DFT results

We ran DD-PBE0 on HSE06 geometries on interstitial Mo (Moᵢ) in 4H-silicon carbide (4H polytype, charge +2, spin 1, about Cs symmetry, nucleus: Si with 4 C at 1.88 to 1.89 Å, 3.66 Å from the atom with the most spin, mean of 2 alike) (remark: the ground state is unsure; the isotropic part lacks core polarization) and found that its ²⁹Si Fermi contact term is -5.04 MHz and its anisotropic part b of the silicon-29 hyperfine interaction (where A∥ = a + 2b) is -0.76 MHz.
We ran r2SCAN on HSE06 geometries on Au on Si's site next to Te on Si's site in diamond cubic Si in Fd-3m (charge 0, spin 1/2, about Cs symmetry, nucleus: Si with 4 Si at 2.36 to 2.37 Å, 5.9 Å from the atom with the most spin, mean of 2 alike) (remark: the isotropic part lacks core polarization) and found that its ²⁹Si Fermi contact term is -33.3 MHz and its anisotropic part b of the silicon-29 hyperfine interaction (where A∥ = a + 2b) is -4.41 MHz.